ZrTi2N3 (space group Immm), -0.5% biaxial strain in the (001) plane | DFT-r2SCAN | average volume per atom: 10.4 Å^3/atom
CuIn2Sn (space group P3m1, #156) | DFT-PBE | average volume per atom: 23.6 Å^3/atom
CaO8PbPt6 (space group Pm-3, #200) | DFT-PBEsol | average volume per atom: 12.3 Å^3/atom
K2Cu2SeTe (space group P4mm) | PET-OMAD-S (machine-learned potential) | average volume per atom: 24.2 Å^3/atom
ordered Ge0.9375Si0.0625 (space group Pm, #6), under 3 GPa pressure | DFT-PBEsol | average volume per atom: 21.9 Å^3/atom
V2CO (space group R-3m), at 3 GPa | DFT (LDA) | average volume per atom: 8.7 Å^3/atom
ordered InAs0.5Sb0.5 (space group C222, #21), uniaxial [100] strain of -1% | DFT-PBE | average volume per atom: 25.8 Å^3/atom
ordered Cd0.5Hg0.5Te (space group R3m, #160), uniaxial [1-100] strain of -1% | DFT (LDA) | average volume per atom: 33.7 Å^3/atom